Computed values

Crystal & Space group & Method & Result \\
\hline
WMoO6 & Pmn21 & GGA-PBE & hole mass (harmonic mean over directions) 1.772 m_e \\
GaAl4AsP4 & I-4 & GGA-PBEsol & hole mass (harmonic mean over directions) 0.298 m_e; energy of mixing from GaAl4As5 and GaAl4P5 in the I-4 structure 4.472 meV/atom \\
monoclinic AlIn3GaP5 & Pm & r2SCAN+D3(BJ)-ATM & hole mass (harmonic mean over directions) 0.240 m_e \\
corundum-type Lu2S3 & - & rVV10 & hole mass (harmonic mean over directions) 0.519 m_e \\